the Σ3 (111)[1-10] symmetric tilt grain boundary in diamond-cubic Si was studied in DFT (r2SCAN) (remark: from thin grains and few k-points, so it can be tenths of an eV off), where its highest filled level measured from the bulk valence band maximum equals 0.05 eV and its lowest empty level relative to the bulk CBM equals 0.19 eV.
Within optB88-vdW//r2SCAN+rVV10, the reaction [C8H17S]* + HfCp(NMe2)3 → NMe2* + [C8H17S]Hf(C5H5)(NMe2)2 (HfCp(NMe2)3 = (cyclopentadienyl)tris(dimethylamido)hafnium) at a full inhibitor layer of 1-octanethiol (bound by OctSH → C8H17S* + ½ H2; 6.1 per nm²) on bare Cu(111) (1.48 nm² cell) (remark: not checked against measurements; a surface atom is drawn up, over an unknown barrier; an inhibitor lifts off the surface, over an unknown barrier; from a constrained structure, not a true saddle) is found to have a transition-state energy relative to the separated reactants of 3.90 eV and an activation barrier relative to the adsorbed state of 4.62 eV.
Within DFT (r2SCAN), S at the Cu/TiN coincidence phase boundary with (111) planes facing each other and N-terminated TiN (A = 0.66 nm² per solute, coincidence lattice of 4:3 surface meshes, azimuthal rotation 30°, TiN strained by -2.4% and -2.4%) (remark: this method missed its lab check; an idealized interface, with no sites tried inside the TiN) is found to have a ΔW_sep per solute atom (Rice-Wang), solute on the Cu fracture surface, negative for embrittlement of -2.14 eV and an areal change in interface separation energy caused by the solute, solute left on the Cu surface of -0.52 J/m^2.
In on B's site in Al7BN8 (space group Cm) (an ordered alloy) was studied in hybrid DFT (HSE06), where its highest stable charge state equals 0.00 e.
Within r2SCAN-D4//ωB97X-D3(BJ), gaseous MnI(CO)4 (name: tetracarbonyliodomanganese) (remark: not checked against measurements) is found to have an EA_ad of 2.74 eV.
a substitutional nitrogen impurity (N_O) in an amorphous oxide of In and Zn in the atomic ratio 1:5 (on a fourfold-coordinated O site with Zn (2.02, 2.04, 2.05 Å) and In (2.30 Å) neighbors in the pristine host) was studied in DFT (r2SCAN) (remark: a learned potential made the glass; not checked against measurements, and a related check on crystals missed; a single hole may be bound too weakly; one site in one model), where its correlation energy U including structural relaxation equals -0.02 eV.
Within transition-state theory on r2SCAN+rVV10, the reaction Si-H + H2O → Si-OH + H2 of one molecule with one Si-H bond in amorphous H12Si108 (a-Si:H, 10 at.% H) (at one 1.49 Å bond picked as typical, with the attacked Si bonded to H at 1.49, H at 1.49, Si at 2.30 and Si at 2.30 Å, and the leaving H to 1 Si) (remark: not checked against measurements; a learned potential made the glass; no tunnelling or back reaction) is found to have a log₁₀(k0/s⁻¹) at 25 °C, with the zero-point term absorbed into the prefactor k0 of 14.6, a log₁₀ of the elementary-step rate constant in s⁻¹ once the molecule has reached the bond, at 400 °C of 4.3, a log₁₀(k0/s⁻¹) at 400 °C, with the zero-point term absorbed into the prefactor k0 of 13.2, a log₁₀ of the elementary-step rate constant in s⁻¹ once the molecule has reached the bond, at 900 °C of 7.6 and a log₁₀(k0/s⁻¹) at 900 °C, with the zero-point term absorbed into the prefactor k0 of 12.8.
A self-supporting film (orientation (111), thickness 4.03 nm) of Ag (space group Fm-3m, No. 225) (17 atomic layers thick, [1-21] transport direction, T = 300 K) was studied in RPBE on rescaled r2SCAN geometries (remark: not checked against measurements), where its width-normalized ballistic conductance at ΔEF = -0.2 eV equals 42.2 G₀/nm, its width-normalized ballistic conductance at ΔEF = -0.1 eV equals 42.6 G₀/nm, its width-normalized ballistic conductance at ΔEF = +0.1 eV equals 43.0 G₀/nm and its width-normalized ballistic conductance at ΔEF = +0.2 eV equals 43.2 G₀/nm.
C_N–Mg_Si in β-Si3N4 (q = -1, N site (3 × Si, 1.73 Å)) was studied in DFT (r2SCAN) (remark: such values missed their lab check), where its nitrogen 1s initial-state core-level shift (CLS) in binding energy with respect to the pristine crystal, for the one atom with the lower value among 2 inequivalent types 2.2 Å from the center of the defect equals -2.29 eV, its initial-state N 1s core-level shift (CLS, binding-energy scale) from pristine bulk for one atom in the shell 2.2 Å from the defect center, higher in value of the shell's 2 site classes equals 2.10 eV, its N 1s binding energy shift relative to defect-free bulk in the initial-state approximation (single atom 2.4 Å from the defect centre) equals -2.22 eV, its N 1s binding energy shift relative to defect-free bulk in the initial-state approximation (single atom 2.7 Å from the defect centre) equals -2.21 eV, its N 1s binding energy shift relative to defect-free bulk in the initial-state approximation (single atom 2.8 Å from the defect centre) equals -0.49 eV and its N 1s binding energy shift relative to defect-free bulk in the initial-state approximation (single atom 3.1 Å from the defect centre) equals -0.61 eV.
Within DFT (r2SCAN), missing oxygen atom in amorphous Ga-Zn oxide with an Ga-to-Zn atomic ratio of 2:1 (168-atom supercell, sample 8) (remark: a learned potential made the glass; not checked against measurements; the RPA puts such levels lower in energy; corrected for the glass's own relaxation) is found to have a defect level +2/0 below EC (positive = below the CBM), with each charge state at its minimum-energy site of 0.22 eV.
The mean line of the regular Al atoms inside the amorphous Al2O3 in a stack of o-Hf0.5Zr0.5O2(100)/a-Al2O3 heterostructure was studied in r2SCAN ΔSCF on HSE06 geometries (remark: one small model of the interface; the alloy is an ordered stand-in), where its core-level Al 2p binding energy (from the valence band maximum of orthorhombic Hf0.5Zr0.5O2, calibrated to one measured line) equals 72.26 eV.
EtOH adsorbed on TiN(111), with a full layer of O in the places of the next N (undissociated, 1.08 molecules/nm²) was studied in rev-vdW-DF2 (remark: not checked against measurements; an idealized termination), where its binding energy to the surface (negative if bound) equals -0.42 eV.
Within hybrid DFT (HSE06), AlN (wurtzite), Dy content 16.7% of cation sites (0 GPa, Al40Dy8N48 quasirandom supercell, single configuration) (remark: the same calculation in r2SCAN+rVV10 missed its lab check) is found to have an electromechanical coupling coefficient k_t² of 9.2 %.
An O atom (bonded to 2 In and 2 Zn; 2.79 Å from the defect) at interstitial H (charge -1; as a hydroxyl; nearest metals Zn at 2.4 Å, Zn at 2.5 Å, In at 2.7 Å, Zn at 2.8 Å and Zn at 3.3 Å) in amorphous In-Ga-Zn-O (In:Ga:Zn = 1:1:2) was studied in HSE06 on r2SCAN geometries (remark: such values missed their lab check; a learned potential made the glass; metals trap two of the electrons, and in HSE06 such forms are almost never as stable as charge +1; includes a lasting rearrangement of the glass), where its ¹⁷O quadrupole coupling C_Q (eQV_zz/h) equals 1.71 MHz.
Within DD-r2SCAN, a Cd_Si center in zincblende SiGe (ordered alloy, lowest-energy configuration for each charge state) (remark: the spin is unsure; not checked against measurements) is found to have an Ω_rel at q = 0 of 11.5 Å^3, a strain derivative of the formation energy in charge state 0 under tensile biaxial strain in the (001) plane of -80 meV/%, a strain derivative of the defect formation energy for uniaxial stress along [110] (tensile strain positive), charge state 0, minimum over defect orientations of -66 meV/% and a maximum ∂E_form/∂ε over orientations, uniaxial tension along [110] with lateral relaxation, charge state 0 of -12 meV/%.
Within ωB97X-D3(BJ), gaseous FeO2⁺ (quartet, rearranged, cation of: iron dioxide) (remark: lacks the spin-orbit correction) is found to have a Fe Hirshfeld charge of 1.01 e, a Hirshfeld charge on each O atom of -0.01 e, a spin population (Hirshfeld) of the iron atom of 3.56 and a Hirshfeld atomic spin population of each O of -0.28.
the reaction Ru(CH3)* → Ru* + CH3* on Ru(0001) was studied in optB88-vdW//rev-vdW-DF2 (remark: this method puts whole depositions too far uphill), where its surface reaction energy ΔE, each adsorbate in its own cell equals 0.01 eV.
The reaction Si-N + CH3OH → Si-OCH3 + H-N of one molecule with one Si-N bond in a-SiCN:H with 39 at.% H (modeled as Si36N22C28H54) (one representative 1.72 Å bond, attacked Si coordinated by 2 N and 2 C, leaving N by 3 Si at 113° and 121° to that bond) was studied in rev-vdW-DF2 on r2SCAN+rVV10 geometries (remark: not checked against measurements; the glass is a bond-switching model), where its energy of the pre-reaction complex relative to the gas-phase molecule and the bare glass equals -0.58 eV.
Within DFT (r2SCAN), an In atom (bonded to 5 O and 1 H; to 6 O without the defect; 1.92 Å from the defect) at interstitial H (charge -1; as H on metal; nearest metals In at 1.9 Å, In at 1.9 Å, Ga at 2.7 Å, Zn at 3.0 Å and Zn at 3.0 Å) in amorphous In-Ga-Zn oxide (In:Ga:Zn = 3:1:1) (remark: not checked against measurements; a learned potential made the glass; usually not the lowest form at this charge; includes a lasting rearrangement of the glass; without the cell's charged background, about 0.2 eV higher per unit of positive charge; with the core hole its sign may differ) is found to have an In 1s binding energy shift without final-state effects, relative to the In average in the defect-free film of 0.07 eV and an initial-state contribution to the In 1s binding energy shift, referenced to the same atom with no defect present of 0.05 eV.
Si3Ge:C (P-4m2, 12.5% of Ge sites, [C] = 1.5×10²¹ cm⁻³) (periodically doped ordered alloy, neutral impurities, r2SCAN cell parameters from before doping, excluding SOC) was studied in DFT (r2SCAN) (remark: not checked against measurements), where its energy of the conduction valley at 0.33 of the way from Γ to Z relative to the band edge (undoped host) equals 0.189 eV and its change on doping in the energy of the conduction valley at 0.33 of the way from Γ to Z relative to the band edge equals -0.003 eV.
The reaction Si-CH3 + HCl → Si-Cl + CH4 of one molecule with one Si-CH3 bond in porous methylated silica glass (SiCOH) containing two CH3 groups per three Si (modeled by Si27C18O45H54) (scissile bond of 1.84 Å chosen to give a low-energy product, attacked Si center bearing 3 O and 1 C, departing C bearing 3 H and 1 Si, angled 110°, 111° and 111° from that bond) was studied in r2SCAN on r2SCAN+rVV10 geometries (remark: not checked against measurements; the glass is a bond-switching model), where its energy of the pre-reaction complex relative to the gas-phase molecule and the bare glass equals -0.25 eV.
Within harmonic transition-state theory on rev-vdW-DF2, the reaction CH3NH2* → CH2NH2* + H* on Si-terminated ZrSi2(021) (axes c < a < b) (remark: this method missed its lab check on barriers) is found to have a log₁₀ of the forward rate constant kf (s⁻¹) at 200 °C of 1.5, a log₁₀ of the forward rate constant kf (s⁻¹) at 300 °C of 3.4, a log₁₀ of the forward rate constant kf (s⁻¹) at 400 °C of 4.7, a common logarithm of the rate constant of the back reaction in s⁻¹ per site, at 300 °C and unit coverages of -2.8 and a log10 of the reaction probability per incident gas molecule at 300 °C of -4.7.
Within rev-vdW-DF2//r2SCAN+rVV10, the reaction In* + 3 HCl(g) + 2 NMe3(g) → In vacancy holding 3 H + InCl3(NMe3)2(g) at a top In atom (originally bonded to 5 O) on clean In2O3(111), bixbyite (D5_3) structure (surface unit cell of 1.78 nm²) (remark: not checked against measurements) is found to have an overall ΔE per removed atom of -3.68 eV.
the asymmetric 21.8° grain boundary (1 -5 3)/(1 -17 5) (Σ21) in CsCl-type RuAl was studied in DFT (r2SCAN) (remark: a lower structure may exist), where its distance from the center of the largest interstitial hole to the nearest nucleus equals 2.26 Å.
An In atom (neighbours O at 2.01, 2.11, 2.15, 2.20 and 2.28 Å; nearest metal In at 3.30 Å; 4.87 Å from the defect) at an O vacancy (charge +1; the missing O was bonded to 2 In, 1 Ga and 1 Zn; nearest metals In at 2.1 Å, Zn at 2.3 Å, In at 2.6 Å, In at 3.2 Å and Ga at 3.2 Å) in amorphous In-Ga-Zn-O (In:Ga:Zn = 5:1:3) was studied in DFT (r2SCAN) (remark: not checked against measurements; a learned potential made the glass; it may ionize in a larger cell; this method's Ga and In couplings were 30 to 70% too small in two measured radicals; the isotropic part lacks core polarization; this form is never the stable one in HSE06), where its A_iso(¹¹⁵In) equals 102 MHz, its ¹¹⁵In hyperfine coupling tensor principal component (smallest in magnitude) equals 100 MHz, its A_mid(¹¹⁵In) (hyperfine principal value of intermediate magnitude) equals 100 MHz and its principal hyperfine parameter Aii of ¹¹⁵In (largest in magnitude) equals 106 MHz.
Within r2SCAN ΔSCF, Sn_Ga–N_i in GaN (charge 0, atom: N with 1 N at 1.57 Å, 2 Ga at 1.83 to 2.00 Å and 1 Sn at 2.08 Å, part of the defect) (remark: such values missed their lab check) is found to have a N 1s core-level shift (CLS) referenced to the ideal bulk crystal of -0.35 eV, an initial-state component of the nitrogen 1s XPS chemical shift, referenced to the defect-free host of -0.47 eV and a final-state relaxation contribution to the N 1s BE shift from the perfect-lattice value of 0.12 eV.
A Zn atom (bonded to 4 O; 3.73 Å from the defect) at an O vacancy holding two H (charge +2; as one H on metal and a hydroxyl; the missing O was bonded to 3 In and 1 Zn; nearest metals Zn at 1.9 Å, In at 2.2 Å, In at 2.2 Å, In at 2.7 Å and Zn at 3.3 Å) in amorphous In-Zn mixed oxide with a molar In-to-Zn ratio of 1:1 was studied in LAK on r2SCAN geometries (remark: such values missed their lab check; a learned potential made the glass; the structure isn't a minimum in HSE06), where its ⁶⁷Zn NMR quadrupolar coupling parameter C_Q equals 20.9 MHz.
Within scalar-relativistic ωB97M-V, a two-atom system of uncharged Be and Ar in free space (zero of energy at infinitely separated atoms, lowest electronic state obtained) (remark: not checked against measurements) is found to have an interaction potential at an internuclear distance of 0.07 Å of 9334.8 eV, an interaction potential at an internuclear distance of 0.1 Å of 5550.9 eV, an interaction potential at an internuclear distance of 0.125 Å of 3917.4 eV, an interaction potential at an internuclear distance of 0.15 Å of 2912.8 eV, an interaction potential at an internuclear distance of 0.2 Å of 1786.6 eV and an interaction potential at an internuclear distance of 0.25 Å of 1181.8 eV.
Within CCSD(T)//PBE0-D3(BJ), the gas-phase reaction B(OH) → B + OH (remark: not checked against measurements) is found to have a ΔH_diss(298 K) of the bond of 644.1 kJ mol⁻¹.
A surface O atom (bonded to 2 Si; 2.4 Å below the surface's top heavy atom; one of 8 alike) of CH3-capped (101) facet of SiO2 in the α-cristobalite phase with 4.9 Si–CH3 bonds per nm² was studied in PBEsol ΔSCF on r2SCAN+rVV10 geometries (remark: its lab check passed, but had no case like this), where its vacuum-referenced O 1s core-level binding energy calibrated against one experimental peak equals 536.90 eV and its O 1s BE shift from the substrate signal equals 0.10 eV.
NEt3 adsorbed on bare RuO2(110) (undissociated, 0.85 molecules/nm²) was studied in r2SCAN+rVV10 (remark: the slab's magnetism is unchecked; the slab's magnetism is probably much exaggerated), where its surface preparation energy (distortion to the adsorption geometry) equals 0.33 eV, its adsorbate deformation energy equals 0.52 eV, its adsorbate-slab interaction energy, excluding deformation energies equals -2.70 eV and its nonlocal dispersion contribution to the adsorption energy equals -0.74 eV.
Within LAK ΔSCF on r2SCAN geometries, a metal with a share of the trapped electrons at an O vacancy holding one H (charge -1; with two electrons trapped on metals) in amorphous InGaZnO4 cooled from the melt at 270 K/ps (remark: not checked against measurements; a learned potential made the glass; without the cell's charged background, about 0.2 eV higher per unit of positive charge; most sites may ionize in a larger cell; some sites aren't minima in HSE06; most sites include a lasting rearrangement of the glass; most sites are probably less stable than at charge +1) is found to have a mean In 3d core-level binding-energy shift over 25 In sites (relative to the In mean in the defect-free film) of -0.38 eV, an In 3d BE shift vs. the defect-free film's In mean (lowest of 25 In sites) of -1.00 eV, a highest In 3d core-level shift among 25 In sites, relative to the mean In 3d binding energy of the defect-free film of 0.41 eV, an average In 3d binding energy shift of the 9 In atoms coordinated by 3 O, with respect to the In average in the defect-free film of -0.37 eV, an average In 3d binding energy shift of the 8 In atoms coordinated by 4 O, with respect to the In average in the defect-free film of -0.46 eV and an average In 3d binding energy shift of the 6 In atoms coordinated by 5 O, with respect to the In average in the defect-free film of -0.45 eV.